Simulation summary

compound & symmetry & system & functional & remark & result \\
\hline
RuSi & Pm3̄m & Cr impurity, rich limits set by the pure elements or spontaneous vacancies, ignoring other compounds & DFT (r2SCAN) & this method missed its lab check; may not be converged with the cell's size; this route is in doubt & activation energy for Ru-vacancy-mediated diffusion at equilibrium under Ru-rich conditions, referenced to the most stable site 4.84 eV; equilibrium activation energy for diffusion by the Ru vacancy mechanism, relative to its most stable site (Si-rich limit) 4.57 eV \\
RuTi & Pm3̄m & Rh impurity, rich limits set by the pure elements or spontaneous vacancies, ignoring other compounds & PBEsol on r²SCAN geometries & the same calculation in r2SCAN missed its lab check; this route is in doubt & activation energy for Ru-vacancy-mediated diffusion at equilibrium under Ru-rich conditions, referenced to the most stable site 6.83 eV; equilibrium activation energy for diffusion by the Ti vacancy mechanism, relative to its most stable site (Ru-rich limit) 5.86 eV; equilibrium activation energy for diffusion by the Ru vacancy mechanism, relative to its most stable site (Ti-rich limit) 5.32 eV; activation energy for Ti-vacancy-mediated diffusion at equilibrium under Ti-rich conditions, referenced to the most stable site 10.38 eV \\